Calculated properties

We ran r2SCANh on ScIn24Al7N32 (P1) and found that its formation enthalpy is -0.44 eV atom⁻¹.
We ran DFT (r2SCAN) on BaCuS3 (P21/c) and found that its formation enthalpy is -1.01 eV atom⁻¹.
When YCuO3 (Pnma) is calculated with DFT (r2SCAN), the formation enthalpy is -2.27 eV atom⁻¹.
We ran DFT (r2SCAN) on Cd2As2O7 (C2/c) and found that its formation enthalpy is -1.42 eV atom⁻¹.
When V2O3(OH)2 (C2/m) is calculated with r2SCAN+U+rVV10, the formation enthalpy is -1.97 eV atom⁻¹.
When Ba2CdP2 (Cmc21) is calculated with DFT (r2SCAN), the formation enthalpy is -1.08 eV atom⁻¹.
We ran DFT (r2SCAN) on Mo16Ru48N (P3m1) (no spin) and found that its formation enthalpy is 0.07 eV atom⁻¹.
We ran DFT (r2SCAN) on LaBiTe (P4/nmm) and found that its formation enthalpy is -1.42 eV atom⁻¹.
We ran DFT (r2SCAN) on CrTiSe4 (P2/m) and found that its formation enthalpy is -0.97 eV atom⁻¹.
When HfTa7Nb8C16 (P-1) is calculated with DFT (r2SCAN), the formation enthalpy is -0.69 eV atom⁻¹.
When TiSn2 (Fddd) is calculated with r2SCAN+rVV10, the formation enthalpy is -0.26 eV atom⁻¹.
When Mn3FeP4 (Pm) is calculated with DFT (r2SCAN), the formation enthalpy is -0.53 eV atom⁻¹.
When Co8Rh15VS32 (R-3m) is calculated with DFT (r2SCAN), the formation enthalpy is -0.63 eV atom⁻¹.
When Na2MgGeTe4 (I-42m) is calculated with DFT (r2SCAN), the formation enthalpy is -0.73 eV atom⁻¹.
When CaPtSn (Pnma) is calculated with DFT (r2SCAN), the formation enthalpy is -1.00 eV atom⁻¹.
When V3Cr3Si2 (R32) is calculated with DFT (r2SCAN), the formation enthalpy is -0.39 eV atom⁻¹.